DFT results

[GGA-PBEsol] α-cristobalite SiO2(101) with 4.9 single silanols per nm², band of the O-H stretch of hydrogen-bonded OH bonded to Si (one mode per cell) at the reacting site after the step O-HfBr3* + H2S → O-HfBr2(SH)* + HBr (earlier: HfBr4 binds at O-H and loses Br as HBr), 1.6 nm² cell (remark: not checked against measurements; the product may have lower forms; rough, from few k-points): IR band intensity per simulation cell (sum over both field directions parallel to the surface) = 1500 km/mol